Computed values

LaLuTa$_{2}$N$_{4}$O$_{2}$ [Fmm2] / GGA-PBEsol / atomic volume 12.4 Å³/atom